[r2SCAN ΔSCF on r2SCAN+rVV10 geometries] clean (0001) surface of cobalt, C atom (bonded to H, 2 C and Ru; C-C 1.50 to 1.54 Å, C-Ru 2.15 Å; one of 2 alike) of intact adsorbed (benzene)(1,3-cyclohexadiene)ruthenium, coverage 1.19 per nm² (remark: not checked against measurements; partly dissociated, with a bond stretched by over 18%): core-level C 1s binding-energy shift (relative to C bonded to H, 2 C and Ru in gaseous Ru(C6H6)(chd), C-C 1.43 to 1.52 Å, C-Ru 2.16 Å, after adding the adsorbate-free surface's work function) = -0.38 eV, initial-state part of the C 1s shift (relative to C bonded to H, 2 C and Ru in gaseous Ru(C6H6)(chd), C-C 1.43 to 1.52 Å, C-Ru 2.16 Å, after adding the adsorbate-free surface's work function) = 1.73 eV, final-state (screening) part of the C 1s shift (relative to C bonded to H, 2 C and Ru in gaseous Ru(C6H6)(chd), C-C 1.43 to 1.52 Å, C-Ru 2.16 Å, after adding the adsorbate-free surface's work function) = -2.11 eV